cadmium metastannate (11-20) surface (R3c, #161), 11.1 Å thick film / GAM / E_vac − E_CBM: 5.5 eV
InSr2As2 (Cc, #9), neutral interstitial H (H_i), 30-atom host supercell, chemical potentials taken from the elemental phases / HSE06 hybrid DFT (remark: doubtful: it includes the strain energy of another functional's geometry) / defect formation energy: -0.4 eV
PbAgCs2Br5Cl (I4mm, #107) / rev-vdW-DF2 / computed energy band gap: 0.0 eV
Ra2Sn (Fm-3m), (111) surface, 14.7 Å film / r2SCAN meta-GGA / E_vac − E_CBM: 1.9 eV
Pd12AgSn3 (P4/mmm), Pb substituting for Sn (site 1 of 2), 1 in 6 / r2SCAN meta-GGA / ΔE_sub: 0.7 eV
silver metaborate (I-42d, #122) / DFT (PBEsol) (remark: without LO-TO splitting) / highest Γ-point phonon frequency: 943 cm⁻¹
Nb3Te4 (P63/m, #176), substitutional Sn on the Nb site (SnNb), 1 of 12 replaced / r²SCAN+SOC (remark: doubtful: it includes the strain energy of another functional's geometry) / ΔE_sub: 2.3 eV
PdTiGe (P-6m2, #187) / DFT-LDA / computed energy band gap: 0.0 eV
IrMnHf2 (Fm-3m, #225), neutral Hf-site vacancy (VHf), 32 atoms/cell / HISS / electronic DOS in a window of about ±0.4 eV centered on the Fermi energy: 0.299 states/eV per atom
Ti2AlKO6 (C2/c, #15) / MACE-MPA-0 (machine-learned potential) / volume: 15 Å3/atom
Ir6MoV (P-6m2, #187), neutral Ir-site vacancy (v_Ir) (site 1 of 2), 24 atoms/cell / DFT-LDA / electronic DOS in a window of about ±0.4 eV centered on the Fermi energy: 0.596 states/eV per atom
Zr2N2Se (10-11) surface (P63/mmc, #194), 12.2 Å thick film / HISS / computed minimum direct band gap: 2.161 eV
GaRu4Nb3 (R-3m, #166), neutral Nb-site vacancy (VNb) (14-fold site), 32 atoms/cell / optPBE-vdW / electronic DOS in a window of about ±0.4 eV centered on the Fermi energy: 0.620 states/eV per atom
Ni8Pt2Fe (100) surface (C2/m, #12), 18.5 Å thick film / HISS (remark: doubtful: the cells may be in different spin or electronic states, so their differences needn't come from the stated change) / net magnetic moment μ: 1.0 μB per atom
TiIrSi (Pnma), Sc substituting for Ti, 1 in 8 / DFT (PBEsol) / ΔE_sub: -0.3 eV
pyrite-type GeN2, substitutional Au on the Ge site (AuGe), 1 of 8 replaced / vdW-DF2 (remark: doubtful) / total spin magnetic moment of the cell: 0.429 μB / highest spin magnetic moment among all atomic sites: 0.151 μB